First-principles data

formula, method, result
P63mc KSnAs(10-10) on I-42d CuAlTe2(001), r2SCAN+rVV10, interface separation energy 0.49 J/m²; shortest interatomic distance across the interface 2.69 Å; interfacial dipole -1.64 eV
interface between VCoSi and CdSe(101̄0), r2SCAN, specific interface energy γi 1.42 J/m²